Crystal	System	Method	Remark	Smallest bonded Mo–Mo distance [Å]	Maximum Mo–Mo bond length [Å]	Surface–adsorbate Mo–O bond length [Å]	Surface–adsorbate Mo–C bond length [Å]
bare (110)-oriented molybdenum surface	surface Mo atom (bonded to 10 Mo, and to O and C of the adsorbate; 0.1 Å above the adsorbate-free surface's top heavy atom; one of 3 alike) beside intact adsorbed Mo(CO)6, at a coverage of 0.89/nm²	r²SCAN+rVV10	partly dissociated, with a bond stretched by over 18%	2.65	3.30	2.12	2.28